Simulation summary

trigonal ordered Cs0.5Li1.5S in P-3m1, +1% (0001) biaxial strain by DFT-r2SCAN → calculated electronic band gap 3.06 eV
orthorhombic CrMnO4 in Cmmm, under 5 GPa by DFT-PBEsol → density of states within about 0.2 eV of the Fermi energy 0.359 states/eV per atom, spin polarization ratio near the Fermi energy -66.73 %, maximum site-projected spin moment 2.372 μ_B
bcc Mo by r2SCAN+rVV10 → density of states within about 0.2 eV of the Fermi energy 0.560 states/eV per atom, ⟨vF⟩ 8.438 10⁵ m/s, G_Hill 131.3 GPa, VRH Young's modulus 340.8 GPa, elastic tensor component C11 506.2 GPa, elastic tensor component C12 167.4 GPa; vs experiment: shear modulus = 125.6 GPa, Young's modulus = 324 GPa (bcc), C11 = 463 GPa (single crystal, 293 K), C12 = 176 GPa (single crystal, 293 K, ultrasonic)
hexagonal SbVS4 in P-6m2 by rVV10 → elastic tensor component C13 16.62 GPa, elastic tensor component C33 41.63 GPa, elastic tensor component C44 2.75 GPa, maximum site-projected spin moment 0.868 μ_B
rhombohedral V2Mn3CoGa2 in R3m by DFT-PBEsol → density of states within about 0.2 eV of the Fermi energy 0.489 states/eV per atom, spin polarization ratio near the Fermi energy -76.03 %, maximum site-projected spin moment 1.219 μ_B
monoclinic ordered In0.4Ga0.6P0.6As0.4 in Cm by DFT-PBE → CBM effective mass 0.04 m0
rhombohedral ordered Ge0.5Si2.5N4 in R-3m by DFT-PBE (remark: doubtful) → mh* (harmonic average over directions) 0.986 m0
cubic Lu2AgTl in Fm-3m by DFT-r2SCAN → density of states within about 0.2 eV of the Fermi energy 0.505 states/eV per atom, ⟨vF⟩ 4.084 10⁵ m/s